| Compound | Symmetry | System | Functional | Remark | Calculated band gap Eg [eV] |
|---|---|---|---|---|---|
| BiSnHf2Sb2 | Cm, #8 | - | HSE03 | - | 0.0 |
| vanadium(IV) telluride | P-3m1, #164 | +2.4% shear strain between [1-100] and [0001] | PBEsol+DMFT | - | 0.0 |
| Ge3Sn3Se2Te4 | C2/m, #12 | - | optB86b-vdW | doubtful: the gap is so narrow that the bands may be crossed or inverted | 0.1 |
| In2PBi | R3m, #160 | on the lattice of In2PSb | LAK | - | 0.0 |
| WMo3S8 | P-6m2 | - | DFT-LDA | - | 0.7 |
| MgGaZn2Li | I-4m2, #119 | - | HISS | - | 0.0 |
| ZrMgNa2Te4 | P2/m, #10 | - | r²SCAN+SOC | doubtful: the gap is so narrow that the bands may be crossed or inverted | 0.1 |
| Fe2RhRuSr2Si4 | C222, #21 | - | hybrid DFT (HSE06) | - | 0.0 |